According to HSE06, Hf on Si's site next to S on O's site in α-quartz SiO2 [P3221] (charge -1, spin 1/2, about C1 symmetry, nucleus: O with 1 Si at 1.59 Å and 1 Hf at 1.94 Å, 1.94 Å from the atom with the most spin) (remark: this charge is never the stable one) has a site-projected net spin of p character (PAW sphere) of 0.004 electrons.
According to LAK on r2SCAN geometries, an O atom (neighbours Ga at 1.81 Å (which has 4 O), Ga at 1.85 Å (5 O), Ga at 1.96 Å (3 O); 2.5 Å from the defect) at an O vacancy (charge 0; the missing O was bonded to 2 Ga; nearest metals Ga at 1.4 Å, Ga at 1.6 Å, Ga at 2.7 Å, Ga at 3.6 Å and Ga at 3.6 Å) in non-crystalline Ga₂O₃ (remark: such values missed their lab check; a learned potential made the glass) has a ¹⁷O C_Q of 6.43 MHz and a quadrupolar asymmetry parameter ηQ of 0.37.
At the HISS level, near-interface C_Si in SiO₂/4H-SiC (polar faces) (2.1 Å into the amorphous SiO2 from interface 1, the Si face, (0001), of 4H-SiC against SiO2, at a site bonded to 4 O) (remark: one site in one model; one charge is only metastable; includes a wider rearrangement of the stack; the same calculation in HSE06 missed its lab check) shows an Et − Ev (+1/0), 4H-SiC of -1.06 eV.
At the PBEsol (partly with r2SCAN force constants) + T-matrix level, hydrogen substituting for oxygen (HO) in alpha-Al₂O₃ [R3̄c, no. 167] (charge -2, 1 unpaired electron, H relaxed off the site, like an interstitial beside a vacancy) (remark: not checked against measurements; the defect's scattering is probably a little low; a charged defect's resonance can depend on the cell's size; leaves out scattering by the defect's spin or reorientation) shows a lowest resonance frequency in phonon scattering from the phase shifts, including broad resonances of 3.4 THz.